Computed values

## orthorhombic Mg-Cd-Ir compound MgCd2Ir9 (space group Imm2)
HSE12 results
average volume per atom: 14.6 Å3/atom

## cuprite cuprous oxide, (111) plane strained biaxially by +1.5%
PET-MAD-S 1.6 (machine-learned potential) results
average κ_L at room temperature: 4.326 W/m-K
300 K lattice thermal conductivity (LTC) transverse to the c axis: 4.679 W/m-K
c-axis lattice thermal conductivity at room temperature: 3.619 W/m-K
isotopically pure lattice thermal conductivity κ_pure at room temperature, averaged over x, y and z: 4.389 W/m-K
experiment: unstrained Cu2O (Pn-3m): thermal conductivity = 5.58 W/(m K) (299.6 K, 99.96% pure, large single crystal); unstrained Cu2O (cuprite, Pn-3m): thermal conductivity = 5.58 W/(m K) (299 K)

## tetragonal Mg-Zr-Al compound MgZr2Al (space group P4/mmm)
r²SCAN results
elastic Debye temperature θ_D: 360.9 K

## tetragonal V2Si (vanadium silicide) (space group I4/mcm)
GGA-PBEsol results
calculated energy gap: 0.00 eV

## tetragonal zirconium tetrachloride (space group I-42m)
SevenNet-l3i5+D3(BJ) (machine-learned potential) results
lowest Γ-point phonon frequency excluding acoustic modes (imaginary reported as negative): 59.83 cm-1

## triclinic Ag4Zn2Si2Se3S5 (space group P1), +4.5% [100] uniaxial strain
HSE results
calculated energy gap: 2.35 eV

## monoclinic V-Ni compound V4Ni (space group C2/m)
AM05 results
remark: doubtful: it includes the strain energy of another functional's geometry
ΔE_f: -0.06 eV atom⁻¹

## tetragonal Ti-Pt-Al compound TiPtAl2 (space group P4/mmm)
r²SCAN results
average volume per atom: 15.2 Å3/atom

## B19 nitinol
r²SCAN results
remark: without LO-TO splitting
highest optical phonon frequency at Γ: 271 cm-1

## monoclinic ScGaAl2N4 (scandium gallium aluminum nitride) (space group Cm)
LC-ωPBE results
calculated energy gap: 9.80 eV

## RuPt2Zn (space group P4/mmm)
PBEsol+DMFT results
largest long-lived d-shell local moment in the paramagnetic state: 0.334 μ_B
highest instantaneous on-site magnetic moment of the d electrons: 1.554 μ_B
quasiparticle mass enhancement: 1.237

## rhombohedral Li3AgCl4 (lithium silver chloride) (space group R3m)
G0W0+BSE results
binding energy E_bind of the lowest momentum-direct exciton: 1.169 eV
E_X (lowest bright state): 4.375 eV
n(589 nm) with excitonic effects: 1.677

## orthorhombic HfSeH2 (space group Pmn21), -2% [100] uniaxial strain
r²SCAN results
longest H bond length in the first coordination shell: 2.141 Å
average transverse strain: 0.336 %

## WGe2 (space group I4/mmm), -2% biaxial strain in the (001) plane
r²SCAN results
average volume per atom: 14.6 Å3/atom

## tetragonal niobium digermanide (space group I4/mmm), in the WGe2 lattice
PET-OMAD-S (machine-learned potential) results
lowest Γ-point phonon frequency excluding acoustic modes (imaginary reported as negative): 186.6 cm-1

## trigonal Pd-Au-Cu-Sn compound PdAuCuSn2 (space group P3m1)
PET-MAD-S 1.6 (machine-learned potential) results
remark: without LO-TO splitting
highest optical phonon frequency at Γ: 195 cm-1

## rhombohedral Li2TlAsI6 (space group R-3), +1% [0001] uniaxial strain
HSE results
calculated energy gap: 2.68 eV

## tetragonal K2MgH4 (potassium magnesium hydride) (space group I4/mmm)
GGA-PBEsol results
lowest Γ-point phonon frequency excluding acoustic modes (imaginary reported as negative): 112.0 cm-1
mean high-frequency relative permittivity: 3.301
n_∞ (orientational average): 1.817
birefringence Δn (n_e − n_o): -0.032

## tetragonal La-Ag-Bi compound LaAgBi2 (space group P4/nmm)
GGA-PBEsol results
K_0: 63 GPa

## trigonal Hf2SnNbSe8 (hafnium tin niobium selenide) (space group P3m1)
r2SCAN+rVV10 results
average volume per atom: 24.7 Å3/atom

## cubic Ni6In2N (nickel indium nitride) (space group Fm-3m)
r2SCAN+SOC results
average volume per atom: 11.9 Å3/atom

## cubic Ag7P (silver phosphide) (space group Fm-3m)
MN15-L results
remark: doubtful
N(E) within ~0.2 eV of E_F: 0.271 states/eV per atom

## Mn2P (space group I4/mcm)
GGA-PBEsol results
remark: without LO-TO splitting
highest optical phonon frequency at Γ: 512 cm-1

## rhombohedral Au-Sn compound Au5Sn (space group R32)
r²SCAN results
ΔE_f: -0.01 eV atom⁻¹
experiment: formation enthalpy = -34.8 kJ/mol (ζ′, hcp)

## orthorhombic SrZn2AlSi (strontium zinc aluminum silicide) (space group Imm2)
optB86b-vdW results
calculated energy gap: 0.00 eV

## PdSi2 (space group Fm-3m)
HSE12+SOC results
calculated energy gap: 0.00 eV

## tetragonal Ag2CdPbTe4 (silver cadmium lead telluride) (space group I-42m)
GGA-PBEsol results
N(E) within ~0.2 eV of E_F: 0.274 states/eV per atom
G_VRH: 10.96 GPa
VRH-averaged elastic modulus E: 30.29 GPa
elastic modulus C11: 52.15 GPa
elastic modulus C12: 38.53 GPa
elastic modulus C13: 38.44 GPa

## orthorhombic V-Al-Zn compound V2Al5Zn (space group Cmmm)
GGA-PBEsol results
average distance from Zn to its 12 nearest neighbors: 2.729 Å

## orthorhombic Ca-Ag-Ga compound CaAg3Ga2 (space group Cmmm)
GGA-PBEsol results
average volume per atom: 19.0 Å3/atom

## TiRuAl2 (space group F-43m)
r²SCAN results
directionally averaged hole effective mass (harmonic mean): 0.593 mₑ

## trigonal In3Al3P2Sb4 (space group P3m1)
GGA-PBEsol results
elastic modulus C44: 21.66 GPa
ν (Hill average): 0.291
calculated Vickers hardness (empirical relation): 3.987 GPa
longitudinal sound speed in the polycrystalline material: 4.366 km s⁻¹
S-wave velocity of the polycrystalline material: 2.370 km s⁻¹
elastic Debye temperature θ_D: 257.2 K

## trigonal Li3Lu2ScTe6 (lithium lutetium scandium telluride) (space group P-31m)
HSE results
calculated smallest valence-to-conduction band gap at the same k-point: 2.307 eV